First-principles data

TASK predicts that substitutional Ti on an In site near the amorphous Al2O3/amorphous In3GaZn2O8 interface (2.3 Å into the amorphous In3GaZn2O8 from interface 1) (remark: one site in one model; shallow levels aren't counted) has a stable charge q between the valence and conduction band edges of a-In3GaZn2O8 of 1 e.
TASK predicts that O vacancy near the amorphous HfO2/amorphous In3GaZn2O8 interface (3.9 Å into the amorphous In3GaZn2O8 from interface 2, at a site bonded to 4 In) (remark: one site in one model; shallow levels aren't counted; the defect moves or rebonds away from this site; a lower structure may be missing) has a stable charge q between the valence and conduction band edges of a-In3GaZn2O8 of 2 e.